Calculated properties

The band of the antisymmetric Sn-O stretch of O bonded to Mo and three Sn (mixed with the Sn-O stretch of O bonded to Mo and Sn; the lower in wavenumber of 2 such; one mode per cell) at the reacting site after the step MoO2Cl2 → MoO2Cl* + Cl* on rutile-phase SnO2(110), clean (1.3 nm² cell) was studied in rev-vdW-DF2 (remark: the product may have lower forms), where its mean length of the bonds involved in the stretch equals 2.108 Å.
The band of the symmetric C-H stretch of CH3 bonded to Si (3 modes per cell) at the reacting site before the step O-SiMe3* + [AlMe2(OiPr)]2 → O-Al2Me3(OiPr)2* + SiMe4 (earlier: SiMe3(NMe2) binds at O-H and loses NMe2 as HNMe2) on (101) surface of α-cristobalite SiO2 with 4.9 Q³ silanols/nm² (1.6 nm² cell) was studied in r²SCAN+rVV10, where its mean length of the bonds involved in the stretch equals 1.095 Å and its Cartesian IFC between the bonded atoms in the bond direction equals 30.0 eV/Å².
The band of the O-H stretch of weakly hydrogen-bonded OH bonded to three La (the higher in wavenumber of 2 such; 2 modes per cell) at the reacting site after the step O-H* + HfCl4 → O-HfCl3* + HCl on hydroxylated (0001) surface of hexagonal La2O3 with 10.0 OH groups per square nanometer (1.2 nm² cell) was studied in PBEsol (remark: one of several forms of this termination; the product may have lower forms), where its mean length of the bonds involved in the stretch equals 0.976 Å.
Within PBEsol, the band of the antisymmetric C-H stretch of CH3 bonded to Si (6 modes per cell) at the reacting site after the step Ge-H* + SiMe3(NMe2) → Ge-SiMe3* + HNMe2 on Ge(111), with one H on each top Ge atom (1.2 nm² cell) (remark: the product may have lower forms) is found to have a mean length of the bonds involved in the stretch of 1.104 Å.
The band of the Si-N stretch of NH2 bonded to Si (the lower in wavenumber of 2 such; 2 modes per cell) at the reacting site after the step N-H* + SiMe3(NMe2) → N-SiMe3* + HNMe2 on amorphous Si3N4 with 4.3 NH2 and 4.3 NH per nm² (1.2 nm² cell) was studied in PBEsol (remark: one small patch, and a learned potential made the glass; the product may have lower forms), where its mean length of the bonds involved in the stretch equals 1.749 Å.
Within rev-vdW-DF2, the band of the antisymmetric Al-O stretch of OH bonded to three Al (mixed with the skeletal bend at Al bonded to six O; one mode per cell) at the reacting site after the step O-SiMe3* + AlMe3 → O-AlMe2* + SiMe4 (earlier: SiMe3(NMe2) binds at O-H and loses NMe2 as HNMe2) on hydroxylated α-Al2O3(0001), with 15.3 bridging OH per nm² (1.4 nm² cell) (remark: the product may have lower forms) is found to have a mean length of the bonds involved in the stretch of 1.900 Å.
The band of the C-C stretch of CH bonded to two C and Ru (mixed with the bend of CH bonded to two C and Ru; the higher in wavenumber of 2 such; 2 modes per cell) at the reacting site after the step RuCp2 → Ru(C5H5)* + C5H5* on clean Al(111) (1.1 nm² cell) was studied in r²SCAN+rVV10 (remark: the product may have lower forms), where its mean length of the bonds involved in the stretch equals 1.427 Å, its Cartesian IFC between the bonded atoms in the bond direction equals 27.6 eV/Å² and its relative contribution of the named vibration to the band equals 76 %.
Within PBEsol, the band of the antisymmetric N-C stretch of CH3 bonded to N (mixed with the rock of CH3 bonded to N; the lower in wavenumber of 2 such; one mode per cell) at the reacting site before the step SiMe3* → SiMe2* + Me* (earlier: SiMe3(NMe2) dissociates at its bond to NMe2) on clean Ir(111) (1.0 nm² cell) is found to have a mean length of the bonds involved in the stretch of 1.464 Å.